Simulation summary

compound & system & theory & remark & result \\
\hline
amorphous GaZnO_x (Ga/Zn = 1/1) & O atom (neighbours Ga at 1.90 Å (which has 4 O), Ga at 1.97 Å (5 O), Zn at 2.01 Å (4 O), Zn at 2.12 Å (5 O)), defect-free melt-quenched model 2, after rearrangement to a lower-energy configuration, 1 eV broadening, energies calibrated against the measured peak of ZnO & r²SCAN with a full core hole & not checked against measurements; a learned potential made the glass & peak cross-section of the O K-edge absorption (1st of 3 peaks) 1.34 Mb; peak cross-section of the O K-edge absorption (2nd of 3 peaks) 1.07 Mb; peak cross-section of the O K-edge absorption (3rd of 3 peaks) 0.40 Mb \\
amorphous indium gallium zinc oxide with an atomic ratio of In:Ga:Zn = 2:1:3 & O atom (of a hydroxyl; neighbours Zn at 2.00 Å (which has 4 O), Zn at 2.04 Å (4 O), In at 2.46 Å (6 O); H at 0.995 Å; 1.0 Å from the defect) at interstitial H (charge +1; as a hydroxyl; nearest metals Zn at 2.5 Å, Zn at 2.5 Å, Zn at 2.6 Å, In at 2.7 Å and In at 3.2 Å), 1 eV line broadening, absolute energy scale set by the measured peak of ZnO & r²SCAN with a full core hole & not checked against measurements; a learned potential made the glass; includes a lasting rearrangement of the glass & peak cross-section of the O K-edge absorption (1st of 2 peaks) 1.05 Mb; peak cross-section of the O K-edge absorption (2nd of 2 peaks) 1.31 Mb \\
amorphous In-Ga-Zn oxide (In:Ga:Zn = 1:4:1) & O atom (of a hydroxyl; neighbours Ga at 1.83 Å (which has 4 O), Zn at 2.01 Å (5 O); H at 1.008 Å; 1.01 Å from the defect) at interstitial H (charge +1; as a hydroxyl; nearest metals Ga at 2.3 Å, Ga at 2.4 Å, Zn at 2.5 Å, Zn at 2.6 Å and Ga at 3.1 Å), 1 eV broadening, energy scale calibrated to ZnO's measured peak & LAK with a full core hole on r²SCAN geometries & not checked against measurements; a learned potential made the glass & peak cross-section of the O K-edge absorption (1st of 3 peaks) 1.23 Mb; peak cross-section of the O K-edge absorption (2nd of 3 peaks) 1.21 Mb; peak cross-section of the O K-edge absorption (3rd of 3 peaks) 0.43 Mb \\
amorphous InZnO_x (In/Zn = 2/1) & O atom (neighbours In at 2.07 Å (which has 4 O), In at 2.15 Å (6 O), In at 2.24 Å (6 O), In at 2.30 Å (6 O)), pristine, quenched model 3, 1 eV broadening, energies calibrated against the measured ZnO peak & LAK with a full core hole on r²SCAN geometries & not checked against measurements; a learned potential made the glass & peak cross-section of the O K-edge absorption (1st of 3 peaks) 1.25 Mb; peak cross-section of the O K-edge absorption (2nd of 3 peaks) 0.62 Mb; peak cross-section of the O K-edge absorption (3rd of 3 peaks) 0.52 Mb \\
amorphous indium gallium zinc oxide with an atomic ratio of In:Ga:Zn = 1:1:2 & O atom (neighbours Ga at 1.86 Å (which has 4 O), In at 2.07 Å (6 O), In at 2.09 Å (5 O)), pristine, quenched model 8, 1 eV broadening, energies calibrated against the measured ZnO peak & r²SCAN with half a core hole & not checked against measurements; a learned potential made the glass & peak cross-section of the O K-edge absorption (1st of 3 peaks) 1.22 Mb; peak cross-section of the O K-edge absorption (2nd of 3 peaks) 0.88 Mb; peak cross-section of the O K-edge absorption (3rd of 3 peaks) 0.79 Mb \\
amorphous GaZnO_x (Ga/Zn = 2/1) & O atom (neighbours Ga at 1.88 Å (which has 4 O), Ga at 1.90 Å (4 O), Ga at 1.92 Å (5 O)), pristine, quenched model 6, 1 eV broadening, energies calibrated against the measured ZnO peak & LAK with a full core hole on r²SCAN geometries & not checked against measurements; a learned potential made the glass & peak cross-section of the O K-edge absorption (1st of 2 peaks) 1.26 Mb; peak cross-section of the O K-edge absorption (2nd of 2 peaks) 0.67 Mb \\
amorphous In-Ga-Zn oxide (In:Ga:Zn = 10:1:1) & O atom (neighbours In at 2.04 Å (which has 5 O), In at 2.07 Å (5 O), In at 2.10 Å (5 O)), defect-free, quenched sample 4, 1 eV broadening, energy scale calibrated to ZnO's measured peak & LAK with a full core hole on r²SCAN geometries & not checked against measurements; a learned potential made the glass & peak cross-section of the O K-edge absorption (1st of 3 peaks) 0.85 Mb; peak cross-section of the O K-edge absorption (2nd of 3 peaks) 0.82 Mb; peak cross-section of the O K-edge absorption (3rd of 3 peaks) 0.34 Mb \\
low-density a-InGaZnO$_4$ model with ρ = 5.53 g·cm⁻³ & O atom (neighbours Ga at 1.86 Å (which has 4 O), In at 2.10 Å (4 O), In at 2.14 Å (5 O)), pristine, quenched model 6, 1 eV broadening, energies calibrated against the measured ZnO peak & LAK with a full core hole on r²SCAN geometries & not checked against measurements; a learned potential made the glass & peak cross-section of the O K-edge absorption (1st of 2 peaks) 1.24 Mb; peak cross-section of the O K-edge absorption (2nd of 2 peaks) 0.67 Mb \\
amorphous Ga-Zn oxide (Ga:Zn = 1:2) & O atom (neighbours Ga at 1.83 Å (which has 4 O), Ga at 1.89 Å (4 O), Zn at 1.93 Å (4 O)), defect-free, quenched sample 3, 1 eV broadening, energy scale calibrated to ZnO's measured peak & r²SCAN with half a core hole & not checked against measurements; a learned potential made the glass & peak cross-section of the O K-edge absorption (1st of 4 peaks) 0.80 Mb; peak cross-section of the O K-edge absorption (2nd of 4 peaks) 1.23 Mb; peak cross-section of the O K-edge absorption (3rd of 4 peaks) 0.52 Mb; peak cross-section of the O K-edge absorption (4th of 4 peaks) 0.50 Mb \\
amorphous indium gallium zinc oxide with an atomic ratio of In:Ga:Zn = 3:2:1 & O atom (neighbours Ga at 1.90 Å (which has 5 O), Zn at 1.99 Å (5 O), In at 2.10 Å (6 O); 2.47 Å from the defect) at an O vacancy (charge 0; the missing O was bonded to 1 In and 2 Ga; nearest metals Ga at 1.5 Å, Ga at 1.7 Å, In at 2.7 Å, Ga at 3.3 Å and Zn at 3.6 Å), 1 eV line broadening, absolute energy scale set by the measured peak of ZnO & LAK with a full core hole on r²SCAN geometries & not checked against measurements; a learned potential made the glass & peak cross-section of the O K-edge absorption (1st of 2 peaks) 1.14 Mb; peak cross-section of the O K-edge absorption (2nd of 2 peaks) 0.71 Mb \\
amorphous InGaO_x (In/Ga = 2/1) & O atom (neighbours In at 2.16 Å (which has 5 O), In at 2.21 Å (6 O), In at 2.22 Å (6 O), In at 2.31 Å (5 O)), pristine, quenched model 3, 1 eV broadening, energies calibrated against the measured ZnO peak & r²SCAN with half a core hole & not checked against measurements; a learned potential made the glass & peak cross-section of the O K-edge absorption (1st of 3 peaks) 1.66 Mb; peak cross-section of the O K-edge absorption (2nd of 3 peaks) 0.81 Mb; peak cross-section of the O K-edge absorption (3rd of 3 peaks) 0.38 Mb \\
amorphous In-Zn oxide (In:Zn = 5:1) & O atom (neighbours In at 2.07 Å (which has 5 O), In at 2.07 Å (6 O), In at 2.26 Å (6 O), In at 2.48 Å (6 O); 2.74 Å from the defect) at an O vacancy (charge +2; the missing O was bonded to 1 In and 2 Zn; nearest metals In at 2.2 Å, Zn at 2.3 Å, Zn at 2.5 Å, In at 3.2 Å and In at 3.7 Å), 1 eV broadening, energy scale calibrated to ZnO's measured peak & r²SCAN with a full core hole & not checked against measurements; a learned potential made the glass & peak cross-section of the O K-edge absorption (1st of 3 peaks) 0.92 Mb; peak cross-section of the O K-edge absorption (2nd of 3 peaks) 0.88 Mb; peak cross-section of the O K-edge absorption (3rd of 3 peaks) 0.37 Mb \\